Simulation summary

| Formula | Symmetry | Method | net spin moment [Bohr magnetons per atom] |
|---|---|---|---|
| LaCuSb | P63/mmc | r2SCAN meta-GGA | 0.00 |